First-principles data

[r2SCAN+rVV10] intermetallic BaAu2In (R-3m): heat of formation = -0.6 eV per atom
[hybrid DFT (HSE06)] intermetallic Mo7Ag (P4/mmm) (remark: doubtful: it includes the strain energy of another functional's geometry): heat of formation = 0.3 eV per atom
[LAK] Al4BSb5 (R3m) (remark: doubtful: it includes the strain energy of another functional's geometry): heat of formation = 0.0 eV per atom
[TM] intermetallic Y3Ir2CuAl3 (P-62m) (remark: doubtful: it includes the strain energy of another functional's geometry): heat of formation = -0.7 eV per atom
[DFT (PBEsol)] yttrium vanadium bismuth oxide (Y2VBiO8) (I-4m2): heat of formation = -2.5 eV per atom
[DFT (PBEsol)] ordered LaCu2Zn0.5Hg1.5 (C222): heat of formation = -0.2 eV per atom
[DFT (PBEsol)] nickel phosphide (NiP2) (Pnnm): heat of formation = -0.5 eV per atom; vs measured: NiP2 (C2/c): formation enthalpy -40 kcal/mol (298 K)
[DFT (r2SCAN)] SrAg2P4 (I4/mmm): heat of formation = -0.3 eV per atom
[DFT (r2SCAN)] MgSn3S2Se2 (R3m): heat of formation = -0.7 eV per atom
[hybrid DFT (HSE06)] zirconium ruthenium sulfide (ZrRuS) (F-43m): heat of formation = -0.8 eV per atom
[DFT (PBEsol)] francium yttrium indium iodide (Fr2YInI6) (Fm-3m): heat of formation = -1.4 eV per atom
[LAK] SrZn3Si (I4mm): heat of formation = -0.3 eV per atom
[mBEEF] zinc aluminum silicide (ZnAl4Si) (I41/amd) (remark: doubtful: it includes the strain energy of another functional's geometry): heat of formation = 0.1 eV per atom
[MS2] ordered CsNaS0.5Te0.5 (P4mm) (remark: doubtful: it includes the strain energy of another functional's geometry): heat of formation = -1.1 eV per atom
[PET-MAD-S 1.6+D3(BJ) (machine-learned potential)] Cd2Mg3STe4 (R3m): heat of formation = -0.9 eV per atom
[vdW-DF3-opt2] ordered InP0.5Sb0.5 (R3m) (remark: doubtful: it includes the strain energy of another functional's geometry): heat of formation = -0.1 eV per atom
[hybrid DFT (HSE06)] cadmium aluminum bismuth telluride (CdAlBiTe) (R3m) (remark: doubtful: it includes the strain energy of another functional's geometry): heat of formation = -0.3 eV per atom
[DFT-LDA] Y2TeSeF2 (C2/m) (remark: doubtful: it includes the strain energy of another functional's geometry): heat of formation = -2.8 eV per atom
[hybrid DFT (HSE06)] hafnium ruthenium nitride (Hf2RuN3) (Immm): heat of formation = -1.1 eV per atom
[DFT (PBEsol)] calcium magnesium sulfide (CaMgS2) (R-3m): heat of formation = -1.8 eV per atom
[PET-MAD-S 1.6 (machine-learned potential)] lutetium vanadium nitride (LuVN2) (P63/mmc): heat of formation = -1.5 eV per atom
[DFT (PBEsol)] ordered Mg0.25Cd0.25Hg0.5S (Cm): heat of formation = -0.6 eV per atom
[DFT-LDA] intermetallic Mg3Y2Hf (P4/mmm): heat of formation = 0.0 eV per atom
[hybrid DFT (HSE06)] intermetallic HfNb2Mn (Immm): heat of formation = 0.3 eV per atom
[vdW-DF-cx] intermetallic MgRhPtAu (Pmmm) (remark: doubtful: it includes the strain energy of another functional's geometry): heat of formation = -0.3 eV per atom
[PET-OMAD-S (machine-learned potential)] Ti6Ga2BC (C2/m): heat of formation = -0.6 eV per atom
[DFT (r2SCAN)] ordered PtS1.75Te0.25 (R3m): heat of formation = -0.5 eV per atom
[DFT (r2SCAN)] titanium iridium silicide (TiIrSi2) (Pmn21): heat of formation = -0.6 eV per atom
[hybrid DFT (HSE06)] HfCoGe2Si2 (R3m): heat of formation = -0.2 eV per atom
[RPA@r2SCAN] MgSc2HfO6 (R3) (remark: doubtful: it includes the strain energy of another functional's geometry): heat of formation = -3.6 eV per atom
[DFT (PBEsol)] CuGaC4N4 (P-43m): heat of formation = 0.4 eV per atom
[LAK] intermetallic NbRuRhAl (P4mm) (remark: doubtful: it includes the strain energy of another functional's geometry): heat of formation = -0.7 eV per atom